First-principles data

Calculations on HfZr3O8 (space group Pm) (+1.2% biaxial strain in the (001) plane) with DFT (LDA) yield a hole effective mass (harmonic mean over directions) of 2.634 m_0.

With DFT-HSE06, we obtain for a two-dimensional crystal of Cd4SSeTe2 a theoretical energy gap of 0.00 eV.

With HSE06@PBE, we obtain for monoclinic HfO2 a theoretical energy gap of 5.87 eV. In the lab, it shows a band gap of 5.8 eV (monoclinic).

Calculations on NbWTi2O8 (space group Cm) (-0.5% biaxial strain in the (001) plane) with CHGNet 0.3.0 (machine-learned potential) yield a volume per atom of 13.4 Å^3/atom.

Calculations on kagome LuMn6Sn6 with DFT-r2SCAN (remark: doubtful: it includes the strain energy of another functional's geometry) yield a ΔE_f of -0.16 eV per atom.

With DFT (LDA), we obtain for Nb2CN (space group Imm2) (+1.5% biaxial strain in the (001) plane) a density of states within about 0.2 eV of the Fermi energy of 0.540 states/eV per atom and an average band velocity magnitude at E_F of 3.292 10⁵ m/s.

Calculations on ZnSnO2 (space group P4/nmm) (at 4 GPa) with rev-vdW-DF2 yield a unit-cell parameter a of 3.907 angstrom, a unit cell dimension c of 8.423 angstrom, a crystal density of 5.580 g/cm³, a mean nearest-neighbour (NN) spacing of 2.121 angstrom, a shortest Sn–neighbor distance in the first coordination shell of 2.249 angstrom and a first-shell Sn bond distance (max.) of 2.249 angstrom.

With DFT (LDA), we obtain for HfSn3S7Se (space group P3m1) a hole effective mass (harmonic mean over directions) of 0.289 m_0.

Calculations on Sr2RhO4 (space group I4/mmm) with DFT-PBEsol yield a crystal density of 6.040 g/cm³, a mean nearest-neighbour (NN) spacing of 2.101 angstrom, a unit-cell parameter a of 3.870 angstrom, a unit cell dimension c of 12.56 angstrom and a mean distance between the rhodium site and the 6 closest atoms of 1.969 angstrom. In experiments on it, a = 3.85, c = 12.9 Å (K2MgF4 type).

Calculations on Bi2ScFeO6 (space group R3) with DFT-PBE (remark: doubtful) yield a hole effective mass (harmonic mean over directions) of 3.077 m_0.

With PW91, we obtain for Na2ZnVO4 (space group P-6m2) a ΔE_f of -1.76 eV per atom.

Calculations on Zr2N2ClBr (space group Pmm2) (+1.6% biaxial strain in the (001) plane, other dimensions held) with HSE06@PBE yield a theoretical direct gap E_g,dir of 2.975 eV.

With PET-OMat-S (machine-learned potential), we obtain for TiWAl2 (space group I4/mmm) a lowest optical-branch frequency at the BZ center (negative for an imaginary mode) of 193.1 cm-1.

With SevenNet-l3i5 (machine-learned potential), we obtain for Ge2Sn2S3Se (space group Cm) an incompressibility of 33 GPa.

With optB86b-vdW, we obtain for SbB5P6 (space group Amm2) (remark: doubtful: it includes the strain energy of another functional's geometry) a ΔE_f of 0.42 eV per atom.

With DFT (LDA), we obtain for Ca2Pb3SnSb2 (space group P-4m2) (+2.25% shear strain between [110] and [001]) a density of states within about 0.2 eV of the Fermi energy of 0.554 states/eV per atom.